gaseous Hf(MeCp)(NMe2), name: (dimethylamido)(methylcyclopentadienyl)hafnium; B2GP-PLYP-D3(BJ)//ωB97X-D3(BJ) (remark: a ground state's spin is unsure); S–T gap E_triplet − E_singlet (without ZPVE) 0.16 eV
gaseous IrOCl2⁺, singlet, cation of: dichlorooxoiridium; B2GP-PLYP-D3(BJ)//ωB97X-D3(BJ); S–T gap E_triplet − E_singlet (without ZPVE) 0.42 eV
gaseous La(NH2)2⁻, singlet, anion of: diamidolanthanum; ωB97M-V//ωB97X-D3(BJ); S–T gap E_triplet − E_singlet (without ZPVE) 0.66 eV
gaseous Hf(MeCp)2Me⁻, singlet, anion of: methylbis(methylcyclopentadienyl)hafnium; r²SCAN-D4//ωB97X-D3(BJ); S–T gap E_triplet − E_singlet (without ZPVE) 0.17 eV
gaseous Rh(thd), name: (2,2,6,6-tetramethyl-3,5-heptanedionato)rhodium; B2GP-PLYP-D3(BJ)//ωB97X-D3(BJ) (remark: a ground state's spin is unsure); S–T gap E_triplet − E_singlet (without ZPVE) 0.00 eV
gaseous Ta(NEt2)2⁺, singlet, rearranged, cation of: bis(diethylamido)tantalum; ωB97M-V//ωB97X-D3(BJ) (remark: a ground state's spin is unsure; spin-contaminated); S–T gap E_triplet − E_singlet (without ZPVE) 0.09 eV
gaseous HfMe3⁻, singlet, anion of: trimethylhafnium; ωB97M-V//ωB97X-D3(BJ); S–T gap E_triplet − E_singlet (without ZPVE) 0.63 eV
gaseous MoO2(NMe2)⁻, singlet, anion of: (dimethylamido)dioxomolybdenum; B2GP-PLYP-D3(BJ)//ωB97X-D3(BJ); S–T gap E_triplet − E_singlet (without ZPVE) 0.44 eV
gaseous VCl3I⁺, singlet, cation of: trichloroiodovanadium; B2GP-PLYP-D3(BJ)//ωB97X-D3(BJ); S–T gap E_triplet − E_singlet (without ZPVE) 1.84 eV
gaseous Rh(N2)⁻, singlet, anion of: (dinitrogen)rhodium; ωB97M-V//ωB97X-D3(BJ); S–T gap E_triplet − E_singlet (without ZPVE) 0.19 eV
gaseous Rh(OAc)2⁻, singlet, anion of: bis(acetato)rhodium; PBE0-D3(BJ)//ωB97X-D3(BJ); S–T gap E_triplet − E_singlet (without ZPVE) 0.23 eV
gaseous Mg(thd)⁻, singlet, anion of: (2,2,6,6-tetramethyl-3,5-heptanedionato)magnesium; ωB97M-V//ωB97X-D3(BJ); S–T gap E_triplet − E_singlet (without ZPVE) 0.51 eV